With diffusion Monte Carlo on cohesion (with LDA's fixed nodes), we obtain for pyrite-type MgSe2 (Pa-3) a diffusion Monte Carlo cohesive energy of 3.24 eV atom⁻¹.